Simulation summary

SrCaMgAsP (Cmc2<sub>1</sub>), n-type conduction | r2SCAN+SOC | thermoelectric power at 900 K and a carrier density of 1e+18 cm⁻³: -556 μV/K | thermoelectric power at 900 K and a carrier density of 1e+19 cm⁻³: -360 μV/K | thermoelectric power at 900 K and a carrier density of 1e+20 cm⁻³: -180 μV/K | thermoelectric power at 900 K and a carrier density of 1e+21 cm⁻³: -81 μV/K
Ba4Au2AsP (P2/m), electrons | r2SCAN+SOC (remark: The undoped crystal's own electrons and holes change the coefficient by 10 μV/K or more up to 10¹⁸ per cm³ at 600 K and up to 10¹⁹ at 900 K, and the second set's often at heavier doping and lower temperature too. Those values hang on the gap, and on giving electrons and holes the same relaxation time. r2SCAN usually makes a gap too narrow. HSE06 gives these bands a gap of 0.93 eV) | thermoelectric power at 300 K and a carrier density of 1e+18 cm⁻³: -429 μV/K | thermoelectric power at 300 K and a carrier density of 1e+19 cm⁻³: -244 μV/K | thermoelectric power at 300 K and a carrier density of 1e+20 cm⁻³: -98 μV/K | thermoelectric power at 300 K and a carrier density of 1e+21 cm⁻³: -29 μV/K